C substituting for Si close to the interface between SiO₂ and 4H-SiC(112̄0), in 4H-SiC at 0.9 Å from interface 1, a (3C, 1O)-coordinated site by HSE06 (remark: one site in one model; one charge is only metastable; this method missed its lab check; includes rebonding) → vertical level above valence band of 4H-SiC (charge +2 to +1) 1.90 eV, relaxation energy after the vertical transition (charge +2 to +1) 2.30 eV, mass-weighted displacement ΔQ between the charge states (+2/+1) 4.7 amu^½ Å